First-principles data

orthorhombic AgCaGe$_{2}$ (space group Pnma, orthorhombic), substitutional Y impurity at the Ca site, 1 in 8 | GAM | density of states within about 0.4 eV of the Fermi level 0.292 states/eV per atom
Ag2CdSiSe3Te (space group Cm), Ga substituting for Cd, 1 in 4 | LDA | calculated gap between filled and empty levels 0.000 eV
monoclinic CdO$_{4}$SiZn (space group P2/m, monoclinic) | WC (remark: doubtful: it includes the strain energy of another functional's geometry) | energy of formation -1.8 eV/atom
trigonal N$_{3}$TaW$_{2}$ (space group P3m1, trigonal), neutral W vacancy defect (site 3 of 4), 48-atom cell, from the pure elements | r²SCAN | defect formation energy 0.5 eV
monoclinic In$_{4}$Ir$_{6}$Sc$_{3}$Zr (space group Pm, monoclinic) | MACE-MPA-0 (machine-learned potential) | energy of mixing from Sc2Ir3In2 and Zr2Ir3In2 in the R3m structure -0.459 meV/atom
YPt9Ga2 (space group P4/mmm), neutral Pt vacancy (site 1 of 4), 24-atom cell, from the pure elements | r2SCAN+SOC (remark: doubtful: it includes the strain energy of another functional's geometry) | defect formation energy 1.5 eV
tetragonal Co$_{4}$FeNi$_{4}$ (space group I4/mmm, tetragonal) | GGA-PBEsol | elastic constant C13 190.4 GPa | elastic constant C33 307.5 GPa | elastic constant C44 162.5 GPa | largest spin moment on one atom 2.612 μB | Poisson's ratio (Hill average) 0.294 | longitudinal speed of sound in a polycrystal 6.383 km/s
tetragonal Ag$_{4}$AuCaMg (space group I-4m2, tetragonal) | BEEF-vdW | energy of formation -0.3 eV/atom
monoclinic IrNi$_{5}$ (space group Cm, monoclinic), (010) facet, 3.8 Å film | HSE06 | net moment 1.0 μB/atom
Sc4RhInGa2 (space group R-3m) | r2SCAN+rVV10+SOC | density of states within about 0.2 eV of the Fermi level 0.449 states/eV per atom
orthorhombic As$_{2}$Ga$_{3}$In$_{2}$Sb$_{3}$ (space group Imm2, orthorhombic), (010) facet, 8.6 Å film | MACE-MPA-0 (machine-learned potential) | surface energy 0.4 J/m2
CrB-type strontium monogermanide, (001) facet, 18.6 Å film | r²SCAN | work function 2.7 eV